First-principles data

According to DFT-r2SCAN, LaPtF7 (P2_1/c) has an elastic constant (C44) of 44.5 GPa, an elastic constant (C55) of 36.4 GPa, an elastic constant (C66) of 28.3 GPa, an elastic constant (C15) of 20.4 GPa, an elastic constant (C25) of -11.4 GPa and an elastic constant (C35) of 3.4 GPa. According to DFT-r2SCAN, Na2ZnSe2 (Ibam) has a quadrupole coupling size (Zn) of 1.76 MHz, a highest NQR line (Zn) of 0.468 MHz, a field gradient Vzz (Se) of -13.9 ×10²¹ V/m² and a field gradient's asymmetry (Se) of 0.28. According to DFT-r2SCAN, ZrMnSi2 (Immm) has a states at the Fermi level per eV per atom of its element (Zr 4d) of 0.41, a states at the Fermi level per eV per atom of its element (Mn 3d) of 0.68 and a states at the Fermi level per eV per atom of its element (Si 3p) of 0.11. At the DFT-HSE06 level, PdInSb (F-43m) shows a computed band gap of 0.00 eV. According to r²SCAN+rVV10, C5H3ClCuNS (P2_1/c) has a quadrupole coupling size (N) of 2.98 MHz, a highest NQR line (N) of 2.35 MHz, a field gradient Vzz (S) of 18.4 ×10²¹ V/m², a field gradient's asymmetry (S) of 0.43, a quadrupole coupling size (S) of 30.9 MHz and a highest NQR line (S) of 15.9 MHz. According to DFT-r2SCAN, BaInOsO6 (P312) has an electron density of states mass of 4.5 m_e, an effective density of conduction states at 300 K of 2.4e+20 per cm³, a distance to the next conduction band of its spin of 0.08 eV, a hole mass of 2.8 m_e, a hole density of states mass of 2.4 m_e and an effective density of valence states at 300 K of 9.4e+19 per cm³. At the r²SCAN shifted to the HSE06 gap level, Li4SnSe4 (Pnma) shows a computed onset above band gap of 0.11 eV, an onset of direct absorption at 10 per μm of 2.89 eV, a direct absorption at 589 nm of 0.00 per μm and an efficiency of an ideal solar cell 0.5 μm thick by direct absorption of 8.1 %. According to r²SCAN+U, GdCu3Fe4O12 (Im-3) has a gap slope with pressure of -6.6 meV/GPa, a computed gap slope with log volume of 1.40 eV, a computed least direct gap slope with log volume of 1.59 eV, a log moment slope with log volume of 0.10 and a hydrostatic bulk modulus of 211 GPa. At the DFT-r2SCAN level, Ag2In2SnS6 (C2/m) shows a bulk modulus of 39 GPa. At the DFT-r2SCAN level, AgSb2S4 (C2/c) shows a nearest neighbours (Ag–S) of 2.51 Å and a nearest neighbours (Sb–S) of 2.57 Å. At the r²SCAN+rVV10 level, Ba5LaTe6 (C2/m) shows a formation energy of -2.05 eV/atom. According to DFT-r2SCAN, Sr2Ag3InGe4 (P-4m2) has an electrons per atom (filled shells, Ag 4d) of 9.8, a band centre from the Fermi level (filled shells, Ag 4d) of -5.26 eV, an electrons per atom (filled shells, In 5s) of 1.1, a band centre from the Fermi level (filled shells, In 5s) of -6.38 eV, an electrons per atom (filled shells, In 5p) of 2.1 and a band centre from the Fermi level (filled shells, In 5p) of -4.12 eV. At the DFT-r2SCAN level, Mg6Ir2Pd (P-3m1) shows a permittivity at 633 nm (ε1) of -8.5 and a permittivity at 633 nm (ε2) of 16. At the r²SCAN+rVV10 level, Hf3TiS8 (R-3m) shows a bulk modulus of 38 GPa. According to DFT-r2SCAN, Zr4Fe2In5 (P2/m) has an elastic constant (C44) of 64.4 GPa, an elastic constant (C55) of 48.1 GPa, an elastic constant (C66) of 69.2 GPa, an elastic constant (C15) of -13.4 GPa, an elastic constant (C25) of 0.3 GPa and an elastic constant (C35) of 10.5 GPa. At the DFT-r2SCAN level, Sc2VFe5B2 (P4/mbm) shows a volume of 11.9 Å³/atom. According to r²SCAN+U, Sr2YWO6 (C2/m) has a field gradient Vzz (W) of 9.68 ×10²¹ V/m² and a field gradient's asymmetry (W) of 0.37. According to DFT-r2SCAN, RbPdCr2O8 (P-3) has a formation energy of -1.59 eV/atom. According to DFT-r2SCAN, Tb5Tl3 (I4/mcm) (remark: 4f levels left out) has a states at Fermi level with spin-orbit coupling of 0.53 per eV per atom. According to DFT-r2SCAN, FeMoN2 (P6_3/mmc) has a mean Bader basin volume (Fe) of 8.8 Å³, a mean Bader basin volume (Mo) of 10.3 Å³ and a mean Bader basin volume (N) of 9.9 Å³. At the DFT-r2SCAN level, Mg15Ag (P-6m2) shows a colour CIELAB (L*) of 96, a colour CIELAB (a*) of 0.00, a colour CIELAB (b*) of 0.00 and a colour CIELAB (C*) of 0.00. According to DFT-r2SCAN, Sc3ZnO (Cmcm) has an absorption of a small sphere in water (400 to 700 nm) of 24 μm²/μm³ and an absorption of a small sphere in water (700 to 1350 nm) of 7.6 μm²/μm³. According to DFT-r2SCAN, BaLaPd8B2 (P6/mmm) has an interband ε2 (0.5 eV) of 64, an interband ε2 (0.75 eV) of 54, an interband ε2 (1 eV) of 32, an interband ε2 (1.25 eV) of 22, an interband ε2 (1.5 eV) of 18 and an interband ε2 (2 eV) of 21. According to r²SCAN + SOC, C17H20O3 (P-1) has a r2SCAN gap with the coupling of 3.05 eV.